crystal; space group; system; theory; result
Ta3Mo5; Im-3m; Hf substituting for Mo (next to 8 Mo), 1 in 20; r2SCAN; density of states within about 0.4 eV of the Fermi level 0.640 states/eV per atom
Mg6S5Se; C2/m; P substituting for S (site 2 of 3), 1 in 20; BEEF-vdW; "net spin moment of the cell 0.998 μB; largest spin moment on one atom 0.261 μB"